A (11-20) slab of Gd2O3 (roughly 7 Å in thickness, outermost Gd sites occupied by Sc) was studied in HISS, where its largest spin moment on one atom equals 6.890 μB.
A (110) slab of Cl6Cs2Ru [No. 225] (slab thickness = 7.2 Å) was studied in AM05, where its largest spin moment on one atom equals 1.349 μB.
AmCl3 [P63/m] was studied in LDA+U, where its largest spin moment on one atom equals 5.764 μB.
Within HSE06, the neutral Si_{i} defect in BaO8Si2U [No. 63] (24-atom host supercell) (remark: doubtful: differences from other cells or methods may come from unequal k-meshes, smearings or other settings) is found to have a largest spin moment on one atom of 0.725 μB.
Within AM05+U, Li substituting for Cd in FrCdCl3 [Pm-3m] (1 in 8) is found to have a largest spin moment on one atom of 0.036 μB.
Within rVV10, NiO8Re2 [No. 164] is found to have a largest spin moment on one atom of 1.622 μB.
The neutral v_{Sc} defect in O4ScVZn [No. 74] (28-atom host supercell) was studied in HSE06 (remark: doubtful: differences from other cells or methods may come from unequal k-meshes, smearings or other settings), where its largest spin moment on one atom equals 1.038 μB.
Within r²SCAN, CoO2Se2Sr2Zn [No. 8] is found to have a largest spin moment on one atom of 2.277 μB.
The N_{O} defect (2-fold site) in H2O4U [No. 64] (substituted fraction x = 1/24) was studied in PBEsol (remark: doubtful), where its largest spin moment on one atom equals 0.267 μB.
ZnVO3 [Cmcm] was studied in AM05+U, where its largest spin moment on one atom equals 1.061 μB.
Within r²SCAN, a (010) slab of O5TiV2 [No. 63] (slab thickness = 9.6 Å) is found to have a largest spin moment on one atom of 1.598 μB.
The C_{O} defect (next to 4 Ca) in cubic pyrochlore Ca2O7Ta2 (substituted fraction x = 1/28) was studied in HSE06 (remark: doubtful: two programs disagree under PBEsol), where its largest spin moment on one atom equals 1.309 μB.
Within HSE03, Mo3Te8V [No. 25] (remark: doubtful) is found to have a largest spin moment on one atom of 1.736 μB.
B6Co4O13 [No. 217] was studied in LDA (remark: not the ground state), where its largest spin moment on one atom equals 2.457 μB.
FePd12Ti3 [No. 187] was studied in r²SCAN, where its largest spin moment on one atom equals 3.604 μB.
wurtz-kesterite Ag2FeS4Si was studied in HSE06, where its largest spin moment on one atom equals 3.417 μB.